Calculated properties

| Compound | Symmetry | Case | Method | Remark | Result |
|---|---|---|---|---|---|
| Σ11 (332)[1-10] symmetric tilt grain boundary in L12 Al3Sc | - | - | r²SCAN | not checked against measurements; a lower structure may exist; may depend on the cell's size | grain boundary energy 0.91 J/m²; excess volume per area 0.31 Å |
| α-quartz SiO2 | - | V(O)-C(Si) pair, charge -1, spin 1/2, about C1 symmetry, nucleus: O with 1 C at 1.38 Å and 1 Si at 1.64 Å, 1.38 Å from the atom with the most spin | DD-PBE0 on HSE06 geometries | - | isotropic ¹⁷O hyperfine coupling a -25.3 MHz; axial ¹⁷O hyperfine coupling b (A∥ = a + 2b) -12.5 MHz; quadrupole coupling eQVzz/h of ¹⁷O -9.92 MHz; net spin on the atom (in its Voronoi cell) 0.067 electrons |
| one cobalt atom adsorbed on a 1T-phase HfS2 monolayer | - | - | r²SCAN+rVV10 | may depend on the cell and k-mesh | distance to the nearest S atom (at the easiest hop's saddle) 2.15 Å; height above the clean surface's outermost atom (at the easiest hop's saddle) 0.91 Å; Bader charge (at the easiest hop's saddle) 0.63 e; magnitude of its Hirshfeld spin moment (at the easiest hop's saddle) 1.92 μB |
| aqueous conversion of [B(HO2)(OH)3]⁻ (tetrahedral, singlet, ligand bound by 1 O, protonated at O) to [B(O2)(OH)2]⁻ (tetrahedral, singlet, ligand bound by 2 O) | - | balanced by liquid water; ligand, in any protonation state: peroxide | PBE0-D3(BJ)/SMD//B3LYP-D4 with no outer waters | not checked against measurements | standard Gibbs energy change at 25 °C 13.5 kJ/mol |
| otherwise H-covered Si(001)-2×1 | - | reaction Si3H8(g) → Si2H5* + SiH3* (dissociative adsorption) at neighbouring atoms of two dimers in one row (bare Ge and bare Ge), 2.36 nm² cell | transition-state theory on HSE06-D3(BJ)//r²SCAN+rVV10 | r2SCAN+rVV10 missed its lab check on barriers | log10 of the rate of crossing the barrier in s⁻¹ (from the gas at 1 Torr, per free site, 400 °C) 2.9; log10 of the rate of crossing the barrier in s⁻¹ (from the gas at 1 Torr, per free site, 600 °C) 2.3; log10 of the rate of crossing the barrier in s⁻¹ (from the gas at 1 Torr, per free site, 800 °C) 1.9; log10 of the rate of crossing the barrier in s⁻¹ (from the gas at 1 Torr, per free site, 1000 °C) 1.7; log10 of the rate constant of crossing the barrier in s⁻¹ (from the adsorbed state, 400 °C) 9.0; log10 of the rate constant of crossing the barrier in s⁻¹ (from the adsorbed state, 600 °C) 9.6 |
| SiH2I2 + BH3 → SiH3I + BH2I (gas-phase ligand exchange) | - | - | PBE0-D3(BJ)//ωB97X-D3(BJ) | not checked against measurements | activation enthalpy at 298 K (from separated reactants, singlet path) 16.3 kJ/mol |
| HfCp(NMe2)3 adsorbed on bare Si(100), with buckled dimers (p(2×2)) | - | not dissociated, surface concentration 0.85E14 cm-2 | HSE06-D3//r²SCAN+rVV10 | the same calculation in r2SCAN+rVV10 missed its lab check; partly dissociated, with a bond stretched by over 18% | adsorption energy (negative if bound) -3.52 eV |
| clean Ru(10-10) surface | - | reaction aniline → C6H6N* + H* (by C-H scission), 0.92 nm² periodic slab model | r²SCAN+rVV10 | this method missed its lab check on barriers; r2SCAN+rVV10's magnetism here may be an artefact | activation barrier (from the adsorbed state) 0.29 eV; transition-state energy (relative to the separated reactants) -2.87 eV |
| solid W(C10H9)(allyl)(CO)2 (C10H9 has SMILES Cc1cc2cccc[c-]2c1) | - | hypothetical molecular crystal, P21/c, primitive cell containing 4 f.u., structure prototype: the Mo analog | rev-vdW-DF2 | - | mean W-C bond length 2.269 Å; shortest intermolecular O-H contact 2.38 Å; shortest intermolecular C-C contact 3.36 Å; shortest intermolecular C-H contact 2.80 Å; shortest intermolecular W-O contact 4.19 Å |
| dissociation of Al(AsH3)⁻ into Al⁻ and AsH3 in the gas phase | - | - | ωB97M-V//ωB97X-D3(BJ) | not checked against measurements | dissociation energy at 0 K 0.22 eV |
| dissociation of MoOCl(OH)⁺ into MoOCl⁺ and OH in the gas phase | - | - | ωB97M-V//ωB97X-D3(BJ) | not checked against measurements | dissociation energy at 0 K 4.10 eV |
| bare Mo(110) | - | reaction HfCl4 → HfCl3* + Cl* at a full inhibitor layer of butanal (bound by butanal → C4H7O* + ½ H2; 5.9 per nm²), 1.54 nm² cell, gas at 10 Pa | transition-state theory on rev-vdW-DF2//r²SCAN+rVV10 | not checked against measurements; a product has no bond to the surface, and might desorb; from a constrained structure, not a true saddle; includes a rearrangement of the surface; the top may be a constrained point on the way into the layer; with estimated vibrations | log10 of the reverse rate constant in s⁻¹ (250 °C) -0.3 |
| RuAl (CsCl structure) Σ3 (111)[1-10] STGB containing Cu substituted for Al | - | 3.24 at/nm² of solute | PBEsol + Landauer transport | the same calculation in r2SCAN missed its lab check on pure metals' clean boundaries; may not be converged | specific resistance added to the clean boundary's -0.25 fΩ m²; specific resistance 1.25 fΩ m²; mean electron reflection probability 63.4 %; Landauer conductance per area 0.5078 ×10¹⁵ S/m² |
| missing oxygen atom in the amorphous Ga2O3 network | - | mean over samples | HSE06 + transition-state theory with r²SCAN prefactors | a learned potential made the glass; not checked against measurements | log10 of the defect's diffusivity in cm²/s (charge +2, at 100 °C) -24.2; log10 of the defect's diffusivity in cm²/s (charge +2, at 200 °C) -19.3; log10 of the defect's diffusivity in cm²/s (charge +2, at 300 °C) -16.2; log10 of the defect's diffusivity in cm²/s (charge +2, at 400 °C) -14.0 |
| monoclinic P21/c Hf0.5Zr0.5O2 co-doped with La (6.25%) and Ta (6.25%) on the cation sublattice | - | σ = 0, single SQS configuration, Hf14Zr14La2Ta2O64 | HSE | not checked against measurements | mean optical permittivity 4.41 |
| interstitial oxygen in amorphous indium zinc oxide (In:Zn = 1:1) | - | site forming a peroxide in charge state 0, one O bonded to Zn (2.02 Å) and In (2.24 Å), the other to two In (2.19 and 2.32 Å) | HISS | a learned potential made the glass; not checked against measurements, and a related check on crystals missed; one site in one model; includes a lasting rearrangement of the glass | transition level below conduction band (0/-2) 0.83 eV; transition level above valence band (0/-2) 1.92 eV |
| isolated neutral Zr–Au atom pair | - | lowest-energy state found, separate α and β spatial orbitals | scalar-relativistic r²SCAN | - | net number of unpaired spins (1.4 Å apart) 3; net number of unpaired spins (1.5 Å apart) 3; net number of unpaired spins (1.6 Å apart) 3; net number of unpaired spins (1.8 Å apart) 3; net number of unpaired spins (2 Å apart) 3; net number of unpaired spins (2.2 Å apart) 3 |
| diffusion of the interstitial N along the Σ3 (111)[1-10] symmetric tilt grain boundary in CsCl-type IrAl | - | - | GGA-PBEsol | not checked against measurements | migration barrier (along [1-10]) 0.72 eV; migration barrier (along [11-2]) 0.72 eV; migration barrier in the easiest direction minus the bulk's 0.23 eV; migration barrier in the easiest direction minus the bulk's, plus the segregation energy -2.12 eV |
| reaction Al(iPr-amd)I* → Al(iPr-amd)* + I* on Al/Ni-terminated NiAl(110) | - | iPr-amd: N,N'-diisopropylacetamidinate | r²SCAN+rVV10//rev-vdW-DF2 | the same calculation in rev-vdW-DF2 missed its lab check; a bond is so stretched that an adsorbate may be little more than its pieces | activation barrier from the adsorbed reactant 0.22 eV |
| amorphous ternary oxide containing indium and gallium in a mole ratio of 2 to 1 | - | O atom (bonded to 2 In and 1 Ga; 3.06 Å from the defect) at an O vacancy holding one H (charge +1; as H on metal; the missing O was bonded to 2 In and 1 Ga; nearest metals In at 1.9 Å, In at 2.1 Å, Ga at 2.6 Å, Ga at 3.1 Å and Ga at 3.3 Å) | HSE06 on r²SCAN geometries | such values missed their lab check; a learned potential made the glass | quadrupole coupling C_Q of ¹⁷O 6.42 MHz |
| CO2(ads) → CO(ads) + O(ads) on Al-terminated γ-TiAl(110) | - | - | harmonic transition-state theory on rev-vdW-DF2 | this method missed its lab check on barriers | log10 of the forward rate constant in s⁻¹ (200 °C) 13.0; log10 of the forward rate constant in s⁻¹ (300 °C) 13.0; log10 of the forward rate constant in s⁻¹ (400 °C) 13.1; log10 of the backward rate constant in s⁻¹ (300 °C, per site at unit coverages) -2.5; log10 of the reaction probability per collision from the gas (300 °C) 0.0 |
| Ta(N(CH3)2)4(NH3) adsorbed on N-terminated ε-TaN(10-11) | - | - | optB88-vdW//rev-vdW-DF2 | the same calculation in rev-vdW-DF2 missed its lab check; some starts fell apart, so it may be short-lived | formation energy (against Ta(s), CH4(g), NH3(g) and H2(g)) 2.78 eV |
| bare WC(0001), ending in W | - | reaction MoCl5 → MoCl4* + Cl* at a full inhibitor layer of aniline (bound by aniline → C6H6N* + ½ H2; 3.4 per nm²), surface cell area 0.88 nm², p = 10 Pa | transition-state theory on optB88-vdW//r²SCAN+rVV10 | not checked against measurements; each molecule is taken to wait as the bound ion; from a constrained structure, not a true saddle; the top may be a constrained point on the way into the layer; with estimated vibrations | log10 of the reaction probability per collision (400 °C) 0.0 |
| orthorhombic (Pca2_1) Hf0.5Zr0.5O2(001) ferroelectric capacitor with Ti-terminated TiN(111) electrodes at zero bias | - | 10 cation planes thick, ordered alloy, rock-salt TiN strained to fit the film, abrupt single-domain model, polarization counted from cubic fluorite, at the interface that the polarization points away from | r²SCAN+rVV10 | not checked against measurements; the film became distorted at an interface | areal density of contacts from the film's Hf to the electrode's Ti 13.9 per nm²; shortest length of contacts from the film's Hf to the electrode's Ti 2.93 Å; mean length of contacts from the film's Hf to the electrode's Ti 3.46 Å |
| aqueous [In(C6H5O)(H2O)5]²⁺ | - | octahedral, singlet, ligand bound by 1 phenolic O; ligand, in any protonation state: phenolate | B3LYP-D4/C-PCM with no outer waters | - | bond length from In to the ligand's phenolic O 2.066 Å; shortest bond length from In to water 2.216 Å; longest bond length from In to water 2.244 Å |
| monoclinic HfO2 | P21/c | C on O's site next to interstitial H, charge 0, spin 1/2, on the O site with 3 Hf at a mean 2.08 Å, about C1 symmetry, nucleus: O with 3 Hf at 2.05 to 2.13 Å, 2.86 Å from the atom with the most spin | r²SCAN on HSE06 geometries | this charge is never the stable one; in a test radical the isotropic part was over 25% off the all-electron value | isotropic ¹⁷O hyperfine coupling a -14.1 MHz; axial ¹⁷O hyperfine coupling b (A∥ = a + 2b) -5.43 MHz |
| freestanding Hf0.5Zr0.5O2 membrane with (011) faces and 8 cation layers, derived from the polar oIII polymorph (Pca2_1) | - | [001] polar axis, alternating Hf/Zr cation planes, F⁻ adsorption on the positive face and F-for-O substitution on the negative face, 1 of each per 75 Å² (1×2) cell | r²SCAN+rVV10 | not checked against measurements | mean bond length in cation layer 7 (counted from the polarization's positive face) 2.129 Å; mean bond length in cation layer 8 (counted from the polarization's positive face) 2.065 Å |
| W_2 on H-terminated Ge(100)-(2×1), one H per dimer atom | - | most stable isomer identified, with any surface reaction | rev-vdW-DF2 | the same calculation in r2SCAN+rVV10 missed its lab check; it reacts with the surface, and a lower structure may well be missing | binding energy per atom against isolated adatoms (positive if bound) 1.15 eV; energy per atom relative to the bulk metal 2.33 eV; binding energy per atom against free atoms (positive if bound) 6.40 eV |
| gas-phase dissociation SnMe(NMe2)2⁻ → SnMe(NMe2)⁻ + NMe2 | - | - | ωB97M-V//ωB97X-D3(BJ) | not checked against measurements | dissociation energy at 0 K 2.57 eV |
| gas-phase dissociative ionization e⁻ + SiH2(thf) → SiH(thf)⁺ + H + 2 e⁻ | - | thf: tetrahydrofuran | r²SCAN-D4//ωB97X-D3(BJ) | not checked against measurements | thermochemical threshold energy at 0 K 9.00 eV |
| short-circuited NiSi2(111)/wz-GaN(0001)/NiSi2(111) heterostructure with each electrode terminated by its Si plane | - | 8 cation planes thick, fluorite-type NiSi2 strained to fit the film, abrupt single-domain model, at the interface that the polarization points away from | r²SCAN+rVV10 | not checked against measurements | areal density of contacts from the film's Ga to the electrode's Si 2.9 per nm²; shortest length of contacts from the film's Ga to the electrode's Si 2.79 Å; mean length of contacts from the film's Ga to the electrode's Si 2.79 Å |
| amorphous InGaZnO4 (cooled at 270 K/ps) | - | O atom (bonded to 2 In and 1 Ga; 3.02 Å from the defect) at interstitial H (charge +1; as a hydroxyl; nearest metals Ga at 2.6 Å, Zn at 2.7 Å, In at 2.7 Å, In at 3.0 Å and In at 3.0 Å) | r²SCAN | such values missed their lab check; a learned potential made the glass; includes a lasting rearrangement of the glass | quadrupole coupling C_Q of ¹⁷O 6.04 MHz; field-gradient asymmetry η 0.23 |